[r2SCAN shifted to the HSE06 gap + spin-orbit coupling] CdTeAt in C2/m: refractive index at long wavelengths = 2.79, electronic permittivity = 7.76, refractive index at 589 nm = 3.49, birefringence at long wavelengths = 0.796, birefringence at 589 nm = 1.897, onset of direct absorption at 1 per μm = 1.55 eV
[r2SCAN shifted to the HSE06 gap] tetragonal CuMgZnF6 in No. 102: refractive index at long wavelengths = 1.46, electronic permittivity = 2.13, refractive index at 589 nm = 1.47, birefringence at long wavelengths = 0.003, birefringence at 589 nm = 0.002, Abbe number = 84